DFT results

## Al2AsSb in P3m1
PBE+D3(BJ) results
harmonic average of the effective mass of holes over crystal directions: 0.236 m_e

## TaW6 in C2/m
r2SCAN results
cell volume per atom: 16.2 Å3/atom

## Fe3SiO5 in Pmn2_1
PBE+U results
cell parameter a: 6.700 Å
cell length b: 4.639 Å
lattice constant c: 6.638 Å

## gallium aluminum nitride Ga3Al5N8 in P3m1, P3m1 atomic arrangement with 25% mixed pairs
PBEsol results
density ρ: 4.382 g/cm³
mean nearest-neighbour distance: 1.907 Å
cell parameter a: 3.138 Å
lattice constant c: 20.26 Å

## L10-ordered GaMn
PBEsol results
remark: not the ground state
E_form: 0.02 eV atom⁻¹

## Li2SrGeS4 in I-42m, -1.6% (001) biaxial strain
PBE+D3 results
harmonic average of the effective mass of holes over crystal directions: 0.870 m_e
strain energy per atom: 2.882 meV per atom
⟨σ_∥⟩ (tension positive): -1.352 GPa

## TiPt2S2Se4, 2D slab, uniaxial strain of +2% parallel to the shortest primitive vector
PBE results
remark: doubtful
ionisation energy: 5.64 eV

## CdMnZnS3 in Imm2, +1.5% biaxial strain in the (001) plane
PET-OMat-S+D3(BJ) (machine-learned potential) results
cell volume per atom: 22.0 Å3/atom

## VTe in Cmcm, on the lattice of VSe
HSE06 results
maximum local spin moment: 2.217 Bohr magnetons

## TaNbMo2As4 in Pm, -3.6% biaxial strain in the (001) plane
PBE results
DOS within ~0.2 eV of E_F: 0.561 states/eV per atom
strain energy per atom: 29.22 meV per atom
⟨σ_∥⟩ (tension positive): -7.861 GPa

## NiPt intermetallic in R-3m, nonmagnetic calculation
PBEsol results
remark: doubtful
DOS within ~0.4 eV of E_F: 1.827 states/eV per atom

## yttrium aluminum oxide YAl3O6 in R-3
PBEsol results
second-order elastic constant C33: 320.2 GPa
second-order elastic constant C44: 67.56 GPa